Calculated properties

| Crystal | Theory | Remark | log10(kf/s⁻¹) at 200 °C | log10(kf/s⁻¹) at 300 °C | log10(kf/s⁻¹) at 400 °C | log10(k_rev/s⁻¹) at 300 °C, per site at unit coverages | log10 of the reactive sticking probability at 300 °C |
|---|---|---|---|---|---|---|---|
| CpH(ads) → Cp(ads) + H(ads) on Ir(100) | harmonic transition-state theory on optB88-vdW//rev-vdW-DF2 | the same calculation in rev-vdW-DF2 missed its lab check on barriers | 10.4 | 11.0 | 11.4 | 3.6 | 0.0 |